{"formula": "Mg3SSe2", "sg": "Cc", "xc": "MACE-MPA-0 (machine-learned potential)", "bulk modulus [GPa]": 50}
{"formula": "CoHfRh2", "sg": "P4/mmm", "case": "Co_{Hf}^{×} defect, 32-atom cell", "xc": "DFT-r2SCAN", "density of states within about 0.4 eV of the Fermi level [states/eV per atom]": 0.662, "spin polarisation near the Fermi level [%]": -41.39, "net spin moment of the cell [μB]": 23.33, "largest spin moment on one atom [μB]": 2.296}
{"formula": "GaRu3Sc4", "sg": "R-3m", "case": "V_{Sc}^{×} defect (next to 1 Ga, 7 Ru and 6 Sc), 32-atom cell", "xc": "DFT-r2SCAN", "mean outward shift of the defect site's first shell of neighbours [Å]": -0.266, "largest shift of a host atom [Å]": 2.820}
{"formula": "CHf2Ni", "sg": "Cmcm", "case": "(110) slab, 9.8 Å film", "xc": "DFT-r2SCAN", "surface energy [J/m2]": 2.70}
{"formula": "Ba2SrFe2PbO9", "sg": "P-3m1", "xc": "DFT-r2SCAN", "remark": "doubtful: the cell and its end members may not have kept one structure", "energy of mixing from Ba3Fe2PbO9 and Sr3Fe2PbO9 in the P-3m1 structure [meV/atom]": -1.658}
{"formula": "Ir4Sc3Ti", "sg": "P4/mmm", "case": "V_{Ti}^{×} defect, 32-atom cell, from the pure elements", "xc": "vdW-DF2", "remark": "doubtful: it includes the strain energy of another functional's geometry", "defect formation energy [eV]": 1.27}
{"formula": "Ti2IrCo", "sg": "R-3m", "case": "Ta substituting for Ti, 1 in 16", "xc": "DFT-r2SCAN", "density of states within about 0.4 eV of the Fermi level [states/eV per atom]": 0.539, "net spin moment of the cell [μB]": 0.015, "largest spin moment on one atom [μB]": 1.595}
{"formula": "TiCo7Al8", "sg": "I4/mmm", "case": "close pair", "xc": "DFT-r2SCAN", "remark": "doubtful: the reference from which the result counts may be unsound", "interaction energy of the pair (negative for attraction) [eV]": 0.354}
{"formula": "Al5As5GaP", "sg": "Pmm2", "case": "V_{As}^{×} defect (site 4 of 5), 24-atom cell, from the pure elements", "xc": "PBEsol+D3(BJ)", "remark": "doubtful: it includes the strain energy of another functional's geometry", "defect formation energy [eV]": 3.84}
{"formula": "CoFe2Se4", "sg": "C2/m", "xc": "DFT-PBEsol", "shortest distance between two atoms [Å]": 2.308}
{"formula": "scheelite-type GdO4V", "case": "(001) slab, 8.5 Å film", "xc": "HSE12s", "calculated band gap [eV]": 4.59}
{"formula": "BiO4Y", "sg": "P2/c", "case": "(001) slab, 10.9 Å film", "xc": "DFT-r2SCAN", "electron affinity [eV]": 6.11}
{"formula": "Ba3Ge4Zn2", "case": "(110)-oriented film, about 8 Å thick (on the ordered crystal's own axes), with Cd for the outermost Zn", "xc": "HSE12s", "calculated band gap [eV]": 0.00}
{"formula": "Ca2CoTeO6", "sg": "P21/c", "case": "(010) surface, 11.2 Å film", "xc": "WC", "remark": "doubtful: it includes the strain energy of another functional's geometry", "surface energy [J/m2]": 0.83}
{"formula": "Ba2PI", "sg": "R-3m", "xc": "DFT-PBEsol", "remark": "without LO-TO splitting", "top optical phonon [cm-1]": 206}
{"formula": "BaIr", "sg": "P6_3/mmc", "xc": "r2SCAN+SOC", "remark": "doubtful: it includes the strain energy of another functional's geometry", "energy of formation [eV/atom]": -0.28}